Calculated properties

r²SCAN+rVV10 predicts that GeBr4(ads) on clean Cu(111) (coverage 1.14 per nm², reacted: split into GeBr2 (on Cu) and 2 × Br (on Cu), 2 Br-Ge bonds opened) has a net Bader charge on the adsorbate's original atoms of -1.25 e and a ΔΦ of -0.10 eV. r²SCAN+rVV10 gives SOCl2 adsorbed on bare Mo(110) (coverage 0.89 per nm², reacted: split into S (on Mo), O (on Mo) and 2 × Cl (on Mo), 1 S-O and 2 S-Cl bonds opened) a net Bader charge on the adsorbate's original atoms of -3.30 e and a ΔΦ of -0.04 eV. r²SCAN+rVV10 predicts that the HF + bare wurtzite ZnO(10-10) system (coverage 0.75 per nm², reacted: split into F (on Zn) and H (on O), 1 F-H bond opened) has a net Bader charge on the adsorbate's original atoms of -0.17 e and a vacuum level shift upon adsorption of 0.05 eV. r²SCAN+rVV10 predicts that F2 adsorbed on bare CoSi2(111), ending in a Si-Co-Si trilayer (coverage 0.91 per nm², reacted: split into 2 × F (on Si), 1 F-F bond opened) has a net Bader charge on the adsorbate's original atoms of -1.75 e and a ΔΦ of 0.13 eV. r²SCAN+rVV10 predicts that HF adsorbed on bare anatase TiO2(001) (coverage 0.78 per nm², reacted: split into F (on Ti) and H (on O), 1 F-H bond opened) (remark: the real surface's reconstruction is left out) has a net Bader charge on the adsorbate's original atoms of -0.02 e and a vacuum level shift upon adsorption of 0.44 eV. r²SCAN+rVV10 predicts that SF6 adsorbed on bare TiN(100) (coverage 0.86 per nm², reacted: split into SF2 (unbound) and 4 × F (on Ti), 4 S-F bonds opened) has a net Bader charge on the adsorbate's original atoms of -2.57 e and a ΔΦ of 2.34 eV. r²SCAN+rVV10 gives RuO4 adsorbed on bare Si(100), with buckled dimers (p(2×2)) (coverage 0.85 per nm², reacted: 4 of its O on 1 Si, inserted into a surface bond, and in the surface 1 Si-Si bond opened) (remark: some Bader basins are ill defined) a net Bader charge on the adsorbate's original atoms of -4.24 e. r²SCAN+rVV10 gives HBr on clean α-Al2O3(0001) (coverage 0.73 per nm², reacted: split into Br (on Al) and H (on O), 1 Br-H bond opened) a net Bader charge on the adsorbate's original atoms of -0.21 e and a vacuum level shift upon adsorption of 0.65 eV. r²SCAN+rVV10 predicts that Cl2 adsorbed on bare NiAl(110) (coverage 1.08 per nm², reacted: split into 2 × Cl (on Al and Ni), 1 Cl-Cl bond opened) has a net Bader charge on the adsorbate's original atoms of -1.56 e and a ΔΦ of -0.03 eV. r²SCAN+rVV10 gives Me2NSiH3 on a clean Ti(0001) surface (coverage 0.84 per nm², reacted: split into SiC2H6N (on Ti) and 3 × H (on Ti), 3 Si-H bonds opened) (remark: the slab's magnetism is unchecked; the slab's magnetism is probably much exaggerated; some Bader basins are ill defined) a net Bader charge on the adsorbate's original atoms of -3.03 e. r²SCAN+rVV10 predicts that ZnEt2 adsorbed on Ir(111), with a quarter layer of O in fcc hollows (2×2) (coverage 0.98 per nm², reacted: split into ZnC2H5 (on Ir) and C2H5 (on Ir), 1 Zn-C bond opened) has a net Bader charge on the adsorbate's original atoms of 0.37 e and a ΔΦ of -0.54 eV. r²SCAN+rVV10 gives AlMeCl2 adsorbed on bare Co(0001) (coverage 1.19 per nm², reacted: split into AlCH3 (on Co) and 2 × Cl (on Co), 2 Al-Cl bonds opened) a net Bader charge on the adsorbate's original atoms of -0.02 e, a ΔΦ of -0.46 eV and an absolute value of the Hirshfeld magnetic moment on the adsorbate of 0.03 μ_B. r²SCAN+rVV10 gives HBr adsorbed on bare cubic TaN(100), distorted (coverage 0.65 per nm², reacted: split into Br (on Ta) and H (on Ta), 1 Br-H bond opened) (remark: the thin slab distorts; the surface is metastable, as it has a lower form) a net Bader charge on the adsorbate's original atoms of -1.10 e and a ΔΦ of 0.67 eV. r²SCAN+rVV10 predicts that Cl2 on W(110) with one threefold-hollow O per two surface W atoms in a (2×1) arrangement (coverage 0.88 per nm², reacted: split into 2 × Cl (on W), 1 Cl-Cl bond opened) has a net Bader charge on the adsorbate's original atoms of -1.09 e and a ΔΦ of -0.03 eV. r²SCAN+rVV10 gives In(NMe2)3 adsorbed on α-cristobalite SiO2(101) with 4.9 single silanols per nm² (coverage 0.61 per nm², reacted: InC6H20N3 (with H2 from the surface, on O)) a net Bader charge on the adsorbate's original atoms of 0.79 e and a vacuum level shift upon adsorption of -1.54 eV. r²SCAN+rVV10 predicts that HF(ads) on bare monoclinic-phase ZrO2(001) (coverage 0.93 per nm², reacted: split into F (on Zr) and H (on O), 1 F-H bond opened) (remark: the surface is metastable, as it has a lower form) has a net Bader charge on the adsorbate's original atoms of -0.11 e and a vacuum level shift upon adsorption of 0.26 eV.